Simulation summary

formula, symmetry, case, functional, remark, substitution energy [eV]
BaV2P2, No. 139, "C_P, 1 in 10", GGA-PBEsol, -, 1.91
indium monosulfide, No. 58, "Ca_In, 1 in 16", GGA-PBEsol, doubtful: it relaxed to a cell whose proportions differ from the given one's by over 8%, -1.50
Au3Ag2Bi3, No. 193, "Cd_Ag, 1 in 8", r2SCAN+SOC, doubtful: it includes the strain energy of another functional's geometry, -0.21
antiferrodistortive strontium titanate, -, "Lu_Ti, 1 in 8", vdW-DF, doubtful: it includes the strain energy of another functional's geometry, 2.28
MgSnO2, No. 25, "Ge_Sn (site 1 of 2), 1 in 6", r2SCAN+rVV10, -, 0.57
HfTaVSi6, No. 3, "Ga_Si (next to 1 Hf, 5 Si, 1 Ta and 3 V), 1 in 24", OFR2, doubtful: it includes the strain energy of another functional's geometry, 0.38
rhombohedral barium titanate, -, "Cd_Ti, 1 in 7", SCAN, doubtful: it includes the strain energy of another functional's geometry, 9.91
KTlS3, No. 9, "N_S (next to 2 S), 1 in 18", r²SCAN, -, 2.10
MoCoGa, No. 216, "Ni_Co, 1 in 8", TM, doubtful: it includes the strain energy of another functional's geometry, 0.50
kotulskite (PdTe), P63/mmc, "S substituting for Te, 1 in 16", BEEF-vdW, -, 0.60
Mg2NiO4, No. 74, "Pd_Ni, 1 in 8", GGA-PBEsol, -, 0.49
monoclinic zinc molybdate, -, "Ge_Mo, 1 in 4", r2SCAN+rVV10, -, 5.60
Ag3Al, C2/m, "Cd substituting for Al, 1 in 8", r²SCAN, -, -0.09
ordered YZn2Ga0.5Al1.5, No. 115, "Sn_Ga, 1 in 4", r²SCAN, -, 0.53
Cs2MoOBr5, No. 107, "F_O, 1 in 4", r2SCAN+rVV10, -, -0.53
boron carbide, No. 8, "Ga_C (site 1 of 3), 1 in 12", r²SCAN, doubtful, 3.86
Ga6AlP2As5, Cm, "Si substituting for Ga (site 6 of 6), 1 in 12", r²SCAN, doubtful, 1.70
A15 Cr3Ge, -, "Ni_Ge, 1 in 8", PET-OMat-S (machine-learned potential), -, 0.83
PdSnSe3, -, "Bi_Se (next to 3 Pd) in a sheet, 1 in 12", r2SCAN+D3(BJ), -, 0.44
B2 cobalt aluminide, No. 221, "Ni_Co, 1 in 16", GGA-PBEsol, -, 0.08
Bi3AsSe3, No. 11, "Te_Se (site 1 of 3), 1 in 12", GGA-PBEsol, "doubtful: the cells may differ in a second way, such as a distortion that only some of them made, so their differences needn't come from the stated change", 0.20
Zr8C5N3, No. 166, "O_N, 1 in 6", r²SCAN, -, -1.90
Ba4GeP, No. 123, "C_P, 1 in 4", PET-MAD-S 1.6 (machine-learned potential), -, 4.64
L10 AuCu, -, "Sb_Cu, 1 in 16", BEEF-vdW, doubtful: it includes the strain energy of another functional's geometry, 0.59
V4CrMn3, No. 123, "Mo_Cr, 1 in 4", BEEF-vdW, doubtful: it includes the strain energy of another functional's geometry, 0.36
tantalum monoboride, No. 63, "vanadium replacing tantalum, 1 in 14", SevenNet-l3i5 (machine-learned potential), -, 0.37
Rb2SeBr4, No. 139, "S_Br, 1 in 16", PET-OMat-S (machine-learned potential), -, 1.26
ordered Ga0.4Al0.6P0.2As0.8, No. 160, "Zn_Al (site 2 of 3), 1 in 21", PET-OMat-S (machine-learned potential), -, 0.76
cadmium indate, No. 141, "Te_Cd, 1 in 4", r²SCAN, doubtful, 3.30
Ba2LaTaO6, R-3, "Pb substituting for Ta, 1 in 4", GGA-PBEsol, -, 9.22
Pb5Sn2Se2Te5, Cm, "Li substituting for Pb (site 2 of 5), 1 in 15", PET-OMat-S (machine-learned potential), -, -0.76
Zn2HfO4, Imma, "Cd substituting for Zn (4-fold site), 1 in 8", r²SCAN, -, 0.79